Calculated properties

We ran PBEsol on r²SCAN+rVV10 geometries on a free-standing (-111) film of 6 cation layers cut from monoclinic (P21/c) HfO2 (bare, doped with 2 N for O and 1 O vacancy per 44 Å² cell, dopants in the middle layers) (remark: not checked against measurements) and found that its energy to dissolve nitrogen, consuming NH3 and producing H2O is 3.007 eV per N and its magnitude of the dopant-induced change in the vacuum potential step across the slab is 0.27 eV.

When monoclinic (P21/c) Hf0.5Zr0.5O2 with Y on 6.25% of the cation sites and Ta on 6.25% of the cation sites (clamped to the polar phase's (001) plane at -2% biaxial strain, in its own lowest orientation, one quasi-random Hf14Zr14Y2Ta2O64 cell) is calculated with DFT-PBEsol (remark: not checked against measurements), the min(apc, bpc, cpc) is 4.943 Å, the intermediate pseudocubic lattice parameter is 5.142 Å and the maximum pseudocubic lattice parameter is 5.368 Å.

When the gas-phase ligand exchange Ir(CH2CHCH2)(CO)3 + BH3 → IrH(CO)3 + BH2CH2CHCH2 is calculated with r²SCAN-D4//ωB97X-D3(BJ) (remark: not checked against measurements; a lower saddle may exist), the activation enthalpy at 298 K relative to the separated reactants on the singlet surface is 27.5 kJ mol⁻¹.

When the gas-phase reaction HfCl3(OEt) → HfCl3(OH) + C2H4 is calculated with PBE0-D3(BJ) (remark: not checked against measurements), the ΔH‡ (298 K), one step is 256.6 kJ mol⁻¹ and the Δ‡S (one step, 298 K, 1 bar) is 5 J/(mol K).

We ran PBEsol ΔSCF on HSE06 geometries on the mean line of the regular O atoms inside the amorphous Y2O3 in a stack of amorphous Y2O3 on amorphous SiO2 (remark: one small model of the interface) and found that its binding energy (BE) of oxygen 1s electrons referred to the top of the valence band of amorphous Y2O3, calibrated using one measured line is 528.05 eV.

When one CH4 molecule on free-standing monolayer h-BN with a triangular nine-atom hole (six B and three N) whose 9 rim atoms each carry one H is calculated with r²SCAN+rVV10 (remark: r2SCAN+rVV10 missed its lab check on the few such cases measured), the permeation transition-state energy relative to the gas phase is 0.026 eV, the physisorption energy (negative if bound) is -0.183 eV and the energy barrier Eb for crossing the membrane from the physisorption well is 0.209 eV.

We ran DFT (LDA) on wurtzite-type AlN ((0001) thin film under -3% biaxial strain) (remark: the same calculation in r2SCAN+rVV10 missed its lab check) and found that its electromechanical coupling coefficient k_t² is 3.4 %.

We ran r²SCAN+rVV10 on the 180° domain wall on (11-20) in wurtzite Al0.250Ga0.750N (the armchair inversion boundary, one random arrangement of 240 sites) and found that its Al mean bond length (domain interior) is 1.892 Å, its Ga mean bond length (domain interior) is 1.943 Å, its average aluminum bond length at the domain wall is 1.885 Å and its average gallium bond length at the domain wall is 1.938 Å.

We ran PBEsol with a finer k-mesh on r²SCAN+rVV10 geometries on a monoclinic P21/c Hf0.5Zr0.5O2 (001) film sandwiched between short-circuited Mo(110) electrodes (8 cation planes thick, ordered alloy, clamped to the polar phase's lattice, twofold axis a along the polar phase's long axis, bcc Mo strained to fit the film, abrupt single-domain model) (remark: the same calculation in HSE06 missed its lab check) and found that its average electron Schottky barrier of the top and bottom interfaces is 0.83 eV and its average p-type Schottky barrier height of the two interfaces is 2.95 eV.

When Mn on Ta's site in B-Ta2O5 [C2/c] (in the growth that favours it most, with chemical potentials relative to the elements of -4 eV for Mn and -8.07 eV for Ta) is calculated with r²SCAN with HSE06 band edges (remark: not checked against measurements), the defect formation energy at the valence band maximum (q = +2) is 1.00 eV, the defect formation energy at the valence band maximum (q = +1) is 1.52 eV, the defect formation energy at the valence band maximum (q = 0) is 2.35 eV, the defect formation energy at the valence band maximum (q = -1) is 3.57 eV, the defect formation energy at the valence band maximum (q = -2) is 6.46 eV and the defect formation energy at the valence band maximum (q = -3) is 9.88 eV.

When a free-standing (101) film of 8 cation layers cut from tetragonal (P42/nmc) ZrO2 (indexed on a 3.6 × 3.6 × 5.2 Å cell, with 4 H2O taken up on each face per 45 Å² cell) is calculated with LDA on r²SCAN+rVV10 geometries (remark: not checked against measurements), the excess energy over the bulk monoclinic (P21/c) polymorph and free H2O molecules at 0 K is -59.1 meV per cation and the relative energy of the parent bulk polymorph, referenced to bulk monoclinic P21/c is 54.7 meV per cation.

We ran rev-vdW-DF2 on MoO2Br2 adsorbed on the Si-terminated (10-11) surface of hexagonal MoSi2 and found that its minimum bond length from adsorbed-species molybdenum to surface silicon is 2.54 Å, its nearest-neighbor distance from adsorbate Mo to surface Mo is 2.86 Å, its minimum bond length from adsorbed-species bromine to surface silicon is 2.32 Å, its minimum bond length from adsorbed-species oxygen to surface silicon is 1.69 Å, its minimum bond length from adsorbed-species oxygen to surface molybdenum is 2.15 Å and its max. Mo-Br bond length (adsorbate) is 2.88 Å.

We ran HSE06+rVV10 on r²SCAN+rVV10 geometries on Sb adatom on freestanding 1H-MoS2 (monolayer) with a triple S-column vacancy around one ring (remark: the same calculation in r2SCAN+rVV10 missed its lab check) and found that its −ΔE_ads at the most stable site, relative to the free atom is 4.56 eV, its ETS (through-sheet penetration, free atom = 0) is -3.84 eV, its energy of the lowest-energy site referenced to the adatom on the pristine sheet is -4.26 eV and its transition-state energy for passing through the sheet, relative to an adatom on the pristine sheet is -3.53 eV.

We ran DFT-r2SCAN on an O atom (neighbours Ga at 1.85 Å (which has 4 O), Ga at 1.88 Å (4 O), Zn at 1.93 Å (4 O); 2.44 Å from the defect) at interstitial H (charge -1; as H on metal; nearest metals In at 1.8 Å, Ga at 1.8 Å, In at 3.1 Å, Ga at 3.1 Å and In at 3.4 Å) in a-InGaZnO (In:Ga:Zn = 3:1:1) (remark: such values missed their lab check; a learned potential made the glass; usually not the lowest form at this charge) and found that its oxygen-17 quadrupolar coupling C_Q is 4.80 MHz and its EFG tensor asymmetry is 0.03.

We ran r²SCAN+rVV10 on the reaction BuPO3H2 → C4H10O3P* + H* (by C-H scission; BuPO3H2 = butylphosphonic acid) on pristine W(110) (supercell area of 1.13 nm²) and found that its C–H separation at the saddle point for the bond that breaks is 1.37 Å and its lower bound on the imaginary frequency of the transition state is 904 1/cm.

When Hf0.5Zr0.5O2 (polar orthorhombic Pca2₁) doped with Be on 3.12% of the cation sublattice and charge-balanced by vacancies on 1.56% of O sites ((001) layer biaxially strained by 0%, one Zr16Hf15BeO63 quasirandom cell, no configurational averaging) is calculated with r²SCAN+rVV10, the mean Born dynamical charge of Be is 1.96 e, the mean Born dynamical charge of Hf is 5.22 e, the mean Born dynamical charge of Zr is 5.30 e and the mean Born dynamical charge of O is -2.62 e.